DFT results

cubic niobium stannide
functional: PBEsol
ω_log: 14.0 meV
London penetration depth λ_L in the clean limit: 105 nm
superconducting coherence length in the clean limit: 1 nm
Fermi-surface variation of the superconducting energy gap Δ: 33 %
λ⟨ω²⟩: 748 meV²